Simulation summary

At the r2SCAN+rVV10 level, the (100) TiGeO$_{4}$ surface in Cmmm (thickness t = 12.8 Å) shows an electron affinity (EA) of 5.95 eV.
According to DFT (PBEsol), the (010) Al$_{2}$GeSiO$_{7}$ surface in Cm (thickness t = 3.9 Å) has a surface energy γ of 2.18 J m⁻².
At the DFT (PBEsol) level, the (10$\bar{1}$0) AgRhO$_{2}$ surface in P6$_{3}$/mmc (thickness t = 10.6 Å) shows an ionization potential (IP) of 4.74 eV.
At the revPBE level, the (111) L12 MgAg$_{3}$ surface (thickness t = 7.1 Å) shows a calculated bandgap energy of 0.00 eV.
At the hybrid DFT (HSE06) level, the (11$\bar{2}$0) BeZnO$_{2}$ surface in P3m1 (thickness t = 5.9 Å) shows an electron affinity (EA) of 3.07 eV.
At the r2SCAN+rVV10 level, Zr$_{3}$Nb$_{2}$Ga$_{3}$ in P6$_{3}$/mcm shows an electronic DOS in a window of about ±0.4 eV centered on the Fermi energy of 0.568 states/eV per atom.
According to PET-OMat-S (machine-learned potential), neutral antisite Ga on the Pt sublattice ($\mathrm{Ga_{Pt}}$) in Li$_{4}$PtPdGa$_{2}$ in R3m (32 atoms per supercell, pure elements as reference) has an energy of formation of 1.30 eV.
According to DFT (PBEsol), rock-salt ScP in Fm$\bar{3}$m has an electronic DOS in a window of about ±0.2 eV centered on the Fermi energy of 0.132 states/eV per atom.
According to RPBE, the (10-10) surface of RuCu2Al6 in P-3m1 (14.1 Å film) has an electronic DOS in a window of about ±0.2 eV centered on the Fermi energy of 0.464 states/eV per atom.
According to DFT (PBE), the (110) ZrS surface in P4/nmm (thickness t = 7.7 Å) has a workfunction of 3.02 eV.
At the DFT (PBEsol) level, a sheet of Zr2SSe2Te shows a workfunction of 5.06 eV.
According to DFT (PBEsol), GaAl2AsSb2 in Imm2 has a heat of formation of -0.18 eV/atom.
At the revPBE level, the (100) surface of HfO2 in P42/nmc (3.6 Å film) shows an ionization potential (IP) of 5.85 eV.
At the PET-MAD-S 1.6 (machine-learned potential) level, the (100) LaCu$_{2}$Sn$_{2}$ surface in P4/nmm (thickness t = 9.0 Å) shows a surface energy γ of 0.99 J m⁻².
According to rSCAN, a sheet of VS2 in P-3m1 (4 layers) has an electronic DOS in a window of about ±0.2 eV centered on the Fermi energy of 0.681 states/eV per atom.
According to revPBE+D3(BJ), a 2D form of Ge$_{4}$H (remark: doubtful: the gap is so narrow that the bands may be crossed or inverted) has a calculated direct band gap of 0.139 eV.
At the hybrid DFT (HSE06) level, the (11$\bar{2}$0) CuGaSTe surface in R3m (thickness t = 6.0 Å) shows an electron affinity (EA) of 4.47 eV.
According to DFT (r2SCAN), a 2D form of ordered MoS$_{0.25}$Se$_{0.25}$Te$_{1.5}$ in Pm (1 ML) (remark: doubtful: it includes the strain energy of another functional's geometry) has a heat of formation of -0.35 eV/atom.
According to DFT (PBE), TaV2B6 in R-3m has a volume of 8.4 A^3/atom.
According to vdW-DF2, a neutral interstitial F atom ($\mathrm{F_{i}}$) in WZrSb$_{2}$Cl$_{2}$ in P$\bar{6}$m2 (simulation box of 24 atoms) has an electronic DOS in a window of about ±0.4 eV centered on the Fermi energy of 0.461 states/eV per atom.
At the RPBE level, the (11$\bar{2}$0) ZnSiN$_{2}$ surface in P3m1 (thickness t = 7.7 Å) shows an electron affinity (EA) of 3.78 eV.
At the vdW-DF-cx level, a neutral Cl vacancy ($\mathrm{V_{Cl}}$) (next to 2 Ni) in NiSnO$_{2}$Cl$_{2}$ in Pmm2 (simulation box of 24 atoms) shows a total magnetization of the cell of 7.074 Bohr magnetons and a highest spin moment of any atom of 1.501 Bohr magnetons.
According to hybrid DFT (HSE06), a neutral Sn vacancy (site 2 of 2) in LiSbSn2O6 in R3 (30-atom cell) has a calculated largest gap near E$_{F}$ of 1.342 eV and a calculated E$_{gap}$ (HOMO-LUMO) of 1.342 eV.
According to DFT (LDA), the (100) Ti$_{4}$O$_{5}$ surface in I4/m (thickness t = 6.6 Å) (remark: doubtful: it includes the strain energy of another functional's geometry) has a surface energy γ of 1.84 J m⁻².